Computed values

Cu Σ5(210) grain boundary with substitutional S at the tight site by PET-MAD (a learned potential) → segregation energy per defect -1.02 eV, interfacial energy of the grain boundary -0.174 J m⁻², excess volume per unit grain boundary area 1.28 Å